DFT results

Q: What does DFT-r2SCAN give for CaLa3Fe (space group Pm-3m, no. 221)?
A: The electronic density of states at the Fermi level N(EF) is 0.95 per eV per atom.

Task: estimate the DFT-r2SCAN result for FeCoRhGa (space group F-43m, no. 216).
Answer: electronic density of states at the Fermi level N(EF) 0.19 per eV per atom

Task: estimate the DFT-r2SCAN result for Ni8Al (space group I4/mmm, no. 139).
Answer: electronic density of states at the Fermi level N(EF) 0.85 per eV per atom

Q: What does DFT-r2SCAN give for Mn4Pd5Ag (space group Pmmm)?
A: The electronic density of states at the Fermi level N(EF) is 0.16 per eV per atom.

Q: What does DFT-r2SCAN give for Hf6ZnBi2 (space group P-62m, no. 189)?
A: The electronic density of states at the Fermi level N(EF) is 0.40 per eV per atom.

Q: What does DFT-r2SCAN give for ScZr2NiAu2Al3 (space group Amm2)?
A: The electronic density of states at the Fermi level N(EF) is 0.53 per eV per atom.

Task: estimate the DFT-r2SCAN result for CaMgAg2 (space group R-3m, no. 166).
Answer: electronic density of states at the Fermi level N(EF) 0.46 per eV per atom

Task: estimate the DFT-r2SCAN result for L21 Ni2ZrAl.
Answer: electronic density of states at the Fermi level N(EF) 0.78 per eV per atom

Task: estimate the DFT-r2SCAN result for AlCr4S8 (space group F-43m, no. 216).
Answer: electronic density of states at the Fermi level N(EF) 0.70 per eV per atom

Q: What does DFT-r2SCAN give for PdPtZn2 (space group P4/mmm, no. 123)?
A: The electronic density of states at the Fermi level N(EF) is 0.19 per eV per atom.

Task: estimate the DFT-r2SCAN result for Pd2In (space group C2/m, no. 12).
Answer: electronic density of states at the Fermi level N(EF) 0.26 per eV per atom

Task: estimate the DFT-r2SCAN result for Sc12AgIn3 (space group P4/mmm, no. 123).
Answer: electronic density of states at the Fermi level N(EF) 0.80 per eV per atom